Q: What does PBEsol on rescaled r2SCAN geometries give for (111) cleavage through a layer of substitutional S on Si sites in cobalt disilicide (space group Fm$\bar{3}$m) (fluorite lattice, S sheet at 2.05 per nm² = 1 per 4 2D primitive cells, neutral cell, interplanar spacing at the cut 1.53 Å, Si termination on both cleaved faces) (remark: not checked against measurements)?
A: The change in the relaxed work of separation per S atom (its segregation energy from the crystal to the new surface, negative if it embrittles) is -1.71 eV, the relative change in the relaxed work of separation (from the pure crystal's) is -16.3 % and the relaxed work of separation (both faces together) is 2.86 J/m².